bcc Fe (Im-3m), (111) surface, 4.0 Å film | LDA | net magnetic moment μ: 2.41 μB/atom
rutile MoO2 (P42/mnm), (100) surface, 7.0 Å film | optB88-vdW (remark: doubtful: the run may have ended in a false, metastable or unconverged electronic or spin state) | net magnetic moment μ: 0.28 μB/atom